monoclinic ZrSnHf2Si2O12 in C2, No. 5; PBE0 (remark: doubtful: it includes the strain energy of another functional's geometry); mixing energy relative to SnHfSiO6 and ZrHfSiO6 in the P2 structure: -0.667 meV atom⁻¹